Calculated properties

Task: estimate the r²SCAN result for a neutral native S interstitial in triclinic Cd3Hg3S5Se [P1, #1] (36 atoms per supercell, pure elements as reference).
Answer: defect formation enthalpy ΔHf 1.41 eV

Q: What does r²SCAN give for a neutral Ba vacancy in Ba2Pd6GeAs [R-3m] (30-atom cell, from the pure elements) (remark: doubtful)?
A: The defect formation enthalpy ΔHf is 3.68 eV.

Q: What does r2SCAN+rVV10 give for a neutral V vacancy (site 2 of 3) in V3Cr3Mn2 [Pmmm] (32-atom cell, from the pure elements)?
A: The defect formation enthalpy ΔHf is 4.45 eV.

Task: estimate the GGA-PBEsol result for a neutral vacant Bi site (site 2 of 3) in monoclinic Cu2Bi5O12 (copper bismuth oxide) [C2/m, #12] (38 atoms per supercell, pure elements as reference) (remark: doubtful).
Answer: defect formation enthalpy ΔHf 4.71 eV

Task: estimate the r2SCAN+D3(BJ)-ATM result for a neutral Cu-on-Al antisite defect (site 2 of 4) in triclinic intermetallic Rh2CuAgAl8 [P-1, #2] (24 atoms per supercell, pure elements as reference) (remark: doubtful: it includes the strain energy of another functional's geometry).
Answer: defect formation enthalpy ΔHf -0.26 eV

Task: estimate the PET-OMat-S (machine-learned potential) result for a neutral vacant Ac site in trigonal NaAcFeH6 (sodium actinium iron hydride) [P3m1, #156] (54 atoms per supercell, pure elements as reference).
Answer: defect formation enthalpy ΔHf 4.38 eV

Task: estimate the r²SCAN result for a neutral vacant Ni site in tetragonal LaNNiSi [P4/nmm, #129] (32 atoms per supercell, pure elements as reference).
Answer: defect formation enthalpy ΔHf 2.15 eV

Task: estimate the PET-OMat-S (machine-learned potential) result for a neutral interstitial Cu atom in tetragonal Li2InAlSe4 (lithium indium aluminum selenide) [I-42m, #121] (40 atoms per supercell, pure elements as reference).
Answer: defect formation enthalpy ΔHf 0.93 eV

Q: What does r2SCAN+rVV10 give for a neutral vacant In site (site 1 of 3) in rhombohedral Y2Sc2In3N7 (yttrium scandium indium nitride) [R3m, #160] (42 atoms per supercell, pure elements as reference)?
A: The defect formation enthalpy ΔHf is 6.05 eV.

Q: What does HSE give for a neutral vacant vanadium site (site 4 of 5) in triclinic V5O12 (vanadium oxide) [P1, #1] (34-site supercell, μ_O at the O-rich limit) (remark: doubtful: the cell, or its vacuum, may be too small for this result)?
A: The defect formation enthalpy ΔHf is 4.39 eV.

Task: estimate the WC result for a neutral native Si interstitial in monoclinic Ge7Si5 [Pm, #6] (24-site supercell, μ_Ge at the Ge-rich limit) (remark: doubtful: it includes the strain energy of another functional's geometry).
Answer: defect formation enthalpy ΔHf 3.54 eV

Q: What does r2SCAN+SOC give for a neutral vacant Al site in tetragonal ScAlGe (scandium aluminum germanide) [P4/nmm, #129] (24 atoms per supercell, pure elements as reference)?
A: The defect formation enthalpy ΔHf is 0.40 eV.

Task: estimate the GGA-PBEsol result for a neutral Zr vacancy in Zr3InB [Pm-3m] (35-atom cell, from the pure elements).
Answer: defect formation enthalpy ΔHf 3.54 eV

Task: estimate the vdW-DF-C09 result for a neutral Zr-on-Li antisite defect (site 2 of 2) in monoclinic Rb2Li2ZrTe4 (rubidium lithium zirconium telluride) [C2, #5] (36 atoms per supercell, pure elements as reference) (remark: doubtful: it includes the strain energy of another functional's geometry).
Answer: defect formation enthalpy ΔHf 1.62 eV

Q: What does GGA-PBEsol give for a neutral C vacancy (site 3 of 3) in Zr2Ti3C5 [R-3m] (40-atom cell, from the pure elements)?
A: The defect formation enthalpy ΔHf is 0.93 eV.

Q: What does vdW-DF2 give for a neutral Te-on-I antisite in Ga2Te2BrI [Cm] (36-atom cell, from the pure elements) (remark: doubtful: it includes the strain energy of another functional's geometry)?
A: The defect formation enthalpy ΔHf is 1.52 eV.